formula & symmetry & functional & atomic volume [Å3/atom] \\
\hline
YRuSi & P4/nmm & PBEsol & 18.7 \\
copper indium titanium selenide Cu$_3$InTiSe$_4$ & P$\bar{4}$3m & LDA & 22.8 \\
silver mercury aluminum sulfide AgHg$_2$AlS$_4$ & Ama2 & PET-OMat-S (machine-learned potential) & 24.5 \\
Ti-V-Pd compound Ti$_2$V$_4$Pd$_3$ & Fmm2 & MACE-MPA-0 (machine-learned potential) & 14.9 \\